Y2TaNbO8 (P1) / DFT (PBEsol) / mean distance from Ta to its 7 nearest neighbours: 2.056 Å